{"compound": "ZrTaIr2", "space_group": "Cmcm", "method": "DFT-PBE", "net spin moment [μ_B/atom]": 0.00}